Simulation summary

Formula & Symmetry & System & Theory & Lattice parameter a [Å] & c-axis lattice parameter [Å] & Crystal density [g/cm3] & ⟨d$_{NN}$⟩ [Å] & Distance from arsenic to the closest atom in its first coordination shell [Å] & First-shell As bond distance (max.) [Å] \\
\hline
PtPd$_5$As & P4/mmm, no. 123 & +1.5% biaxial strain in the (001) plane & DFT-r2SCAN & 4.019 & 6.884 & 11.98 & 2.582 & 2.487 & 2.487 \\